DFT results

near-interface O vacancy complexed with 2 H atoms at a-Al<sub>2</sub>O<sub>3</sub>/β-Ga<sub>2</sub>O<sub>3</sub>(-201), depth in a-Al<sub>2</sub>O<sub>3</sub> = 3.1 Å, relative to interface 1 by DFT (r2SCAN) (remark: one site in one model; a lower structure may be missing; its depth differs with its charge; not checked against measurements) => binding energy (positive if bound) relative to 2 free H atoms (charge +2 before and after) 4.91 eV, binding energy (positive if bound) relative to 2 free H atoms (Fermi level at the CBM of β-Ga2O3) 4.91 eV
gas-phase reaction of HfCl<sub>4</sub> with CH<sub>3</sub>CH(CH<sub>3</sub>)OH to form Hf(CH<sub>3</sub>CH(CH<sub>3</sub>)O)Cl<sub>3</sub> by proton transfer and HCl elimination by PW6B95-D3(BJ)//ωB97X-D3(BJ) (remark: the same calculation in ωB97M-V missed its lab check on transition metals' reaction enthalpies) => reaction enthalpy at 298 K -9.2 kJ/mol
zinc-blende CdTe, substitutional silver impurity at the cadmium site (AgCd), overall spin moment 1 μB when the defect charge is 0, 0 μB when it is -1 by HISS (remark: such values missed their lab check) => vertical emission energy if radiative (electron capture at charge 0) 1.57 eV, vertical photoionization energy (hole release from charge 0) 0.27 eV
amorphous Al2O3 on amorphous SiO2, O atom (bonded to 3 Al at 1.71 to 1.87 Å; 1.8 Å from the defect's centre; 1.5 Å into the amorphous Al2O3 from the interface) at an O vacancy with added 2 H (charge 0; 2.2 Å into the amorphous Al2O3 from the interface) in a stack by PBEsol ΔSCF on HSE06 geometries (remark: atoms' shifts narrowly missed their lab check; one small model of the interface) => core-level O 1s binding-energy shift (relative to the mean line inside the amorphous Al2O3 without the defect) -0.19 eV, initial-state part of the O 1s shift (relative to the mean line inside the amorphous Al2O3 without the defect) -0.28 eV, final-state (screening) part of the O 1s shift (relative to the mean line inside the amorphous Al2O3 without the defect) 0.09 eV